compound; space group; system; functional; remark; relaxation volume in charge state -2 with the Fermi level at the valence band maximum [Å³]; defect relaxation volume in charge state -2 at E_F = E_CBM [Å³]; linear strain dependence of the formation energy under in-plane biaxial tension on (001), defect charge -2, Fermi level pinned at the valence band edge [meV/%]; slope of defect formation energy vs. tensile strain, uniaxial stress along [100], charge -2, Fermi level at the valence band edge [meV/%]
InGaZnO4; P2/m; Mg on Zn's site next to interstitial O, with its cations ordered, in its lowest form at each charge; HSE06 hybrid DFT; not checked against measurements; 5.2; -2.2; -278; -61